DFT results

r²SCAN gives Zr4GaSb (P4/mcc) an electrons per atom (filled shells, Sb 5s) of 1.5, a band centre from the Fermi level (filled shells, Sb 5s) of -10.50 eV, an electrons per atom (filled shells, Sb 5p) of 3.5 and a band centre from the Fermi level (filled shells, Sb 5p) of -3.97 eV. r²SCAN gives SrGaAl3 (I4mm) an interband ε2 (0.5 eV) of 32, an interband ε2 (0.75 eV) of 19, an interband ε2 (1 eV) of 23, an interband ε2 (1.25 eV) of 22, an interband ε2 (1.5 eV) of 21 and an interband ε2 (2 eV) of 31.